{"formula": "Cs2RbKCd4P4", "sg": "No. 12", "xc": "DFT-PBEsol", "calculated min. direct gap [eV]": 0.315}
{"formula": "Pb3HgTe4", "sg": "No. 2", "case": "P-1 atomic arrangement", "xc": "PET-OMat-S (machine-learned potential)", "Hill-averaged shear modulus GH [GPa]": 13.55, "Young's modulus (Voigt–Reuss–Hill average) [GPa]": 34.18, "maximum phonon frequency at Γ (simulation cell) [cm⁻¹]": 158.3, "Poisson's ratio (Voigt–Reuss–Hill average)": 0.261, "speed of sound (longitudinal, polycrystalline) [km s⁻¹]": 2.314, "transverse elastic wave velocity in the polycrystal [km s⁻¹]": 1.315}
{"formula": "ScMn2Al5", "sg": "No. 139", "case": "+1.6% equibiaxial strain in (001)", "xc": "PBEsol+DMFT", "calculated Eg [eV]": 0.0}
{"formula": "Co4Ni", "sg": "No. 71", "case": "+2% equibiaxial strain in (100)", "xc": "DFT-PBEsol", "DOS within ~0.2 eV of EF [states/eV per atom]": 1.126, "spin polarization ratio near the Fermi energy [%]": -73.23, "largest atomic spin magnetic moment [μB]": 1.658, "direction-averaged in-plane stress σip (positive for tension) [GPa]": 8.671}
{"formula": "CrB-type tantalum monoboride", "xc": "hybrid DFT (HSE06)", "DOS within ~0.2 eV of EF [states/eV per atom]": 0.182, "average Fermi velocity [10⁵ m/s]": 7.579}
{"formula": "Hg3Zn3Se4Te2", "sg": "No. 8", "case": "-0.8% equibiaxial strain in (100)", "xc": "PET-MAD-S 1.6+D3(BJ) (machine-learned potential)", "energy relative to the unstrained structure [meV per atom]": 0.836, "direction-averaged in-plane stress σip (positive for tension) [GPa]": -0.591}
{"formula": "Nb2Mn3Mo", "sg": "No. 166", "xc": "DFT (r2SCAN)", "remark": "doubtful", "magnetic moment per atom [μB/atom]": 0.8}
{"formula": "C12H12Br2Cl2AuN2", "sg": "P-1", "case": "+2.4% uniaxial strain along [100]", "xc": "rVV10", "DOS within ~0.4 eV of EF [states/eV per atom]": 0.091}
{"formula": "LiLu2RuO6", "sg": "No. 12", "xc": "DFT-PBEsol", "avg. NN distance at the Lu site (5 neighbors) [Å]": 2.212}
{"formula": "GaAlS3", "sg": "No. 36", "xc": "TASK", "calculated Eg [eV]": 3.8}
{"formula": "Au9CuAg2", "sg": "No. 65", "case": "P = 16 GPa", "xc": "hybrid DFT (HSE06)", "DOS within ~0.4 eV of EF [states/eV per atom]": 0.212}
{"formula": "La2CoSiGe", "sg": "No. 8", "xc": "DFT (r2SCAN)", "DOS within ~0.2 eV of EF [states/eV per atom]": 0.773}